Computed values

crystal & symmetry & case & theory & quadrupole coupling eQVzz/h of ¹¹B [MHz] & field-gradient asymmetry η & net spin on the atom (in its Voronoi cell) [electrons] & net s spin on the atom (in its PAW sphere) [electrons] & net p spin on the atom (in its PAW sphere) [electrons] \\
\hline
boron nitride (BN) & F-43m, no. 216 & Fe_B, charge 0, spin 5/2, about Td symmetry, nucleus: B with 4 N at 1.53 to 1.58 Å, 2.61 Å from the atom with the most spin, mean of 12 alike & HSE06 & 0.26 & 0.75 & 0.012 & 0.002 & 0.003 \\